## Mg<sub>5</sub>FeO<sub>6</sub> (C2/m)
r2SCAN+U results
volume per atom: 9.5 Å³/atom

## Mg<sub>2</sub>Pd<sub>6</sub>Te (P-62m)
r²SCAN results
volume per atom: 16.2 Å³/atom

## Ba<sub>6</sub>Au<sub>2</sub>As (Pnnm)
r²SCAN results
volume per atom: 49.9 Å³/atom

## HfZrCCl2 (P3m1)
r2SCAN+rVV10 results
volume per atom: 18.0 Å³/atom

## CaYZnIn (F-43m)
r²SCAN results
volume per atom: 25.4 Å³/atom

## Ca<sub>2</sub>MnTaO<sub>6</sub> (P2<sub>1</sub>/c)
r2SCAN+U results
volume per atom: 11.7 Å³/atom

## C19H16AuClN2 (Cc)
r2SCAN+rVV10 results
volume per atom: 10.2 Å³/atom

## C<sub>21</sub>H<sub>30</sub>CuF<sub>6</sub>Sb (R3)
r2SCAN+rVV10 results
volume per atom: 8.4 Å³/atom

## K5Ce2(SO4)6·H2O (Cc)
r2SCAN+U results
volume per atom: 14.0 Å³/atom

## Ca<sub>3</sub>CuSi<sub>3</sub> (C2/m)
r²SCAN results
volume per atom: 21.4 Å³/atom

## La<sub>6</sub>Pt<sub>13</sub>In<sub>4</sub> (Im-3m)
r²SCAN results
volume per atom: 21.3 Å³/atom

## TiNbFe<sub>2</sub> (P4/mmm)
r²SCAN results
volume per atom: 14.1 Å³/atom

## Li<sub>3</sub>Ni(BO<sub>3</sub>)<sub>2</sub> (P-1)
r2SCAN+U results
volume per atom: 9.8 Å³/atom

## MgZrNi (Cmcm)
r²SCAN results
volume per atom: 18.5 Å³/atom

## Nb<sub>4</sub>SiSe<sub>8</sub> (R3m)
r²SCAN results
volume per atom: 22.1 Å³/atom

## Y5Rh2Ir (Pbam)
r²SCAN results
volume per atom: 24.2 Å³/atom

## Ba(O<sub>2</sub>)<sub>3</sub> (Pbca)
r²SCAN results
volume per atom: 15.6 Å³/atom

## Zr<sub>4</sub>AuC<sub>2</sub>P (P-6m2)
r²SCAN results
volume per atom: 16.4 Å³/atom

## RbScIn<sub>2</sub>Br<sub>6</sub> (R-3)
r2SCAN+rVV10 results
volume per atom: 35.6 Å³/atom

## VNi<sub>6</sub>Pt<sub>5</sub> (Immm)
r²SCAN results
volume per atom: 12.8 Å³/atom

## SrYAgS<sub>3</sub> (P2<sub>1</sub>/m)
r²SCAN results
volume per atom: 23.8 Å³/atom

## NbCo<sub>5</sub>Ga<sub>4</sub> (P4/mmm)
r²SCAN results
volume per atom: 12.3 Å³/atom

## La<sub>2</sub>Rh<sub>3</sub>In (R-3m)
r²SCAN results
volume per atom: 20.5 Å³/atom

## TiMnGa<sub>2</sub> (P4/mmm)
r²SCAN results
volume per atom: 14.9 Å³/atom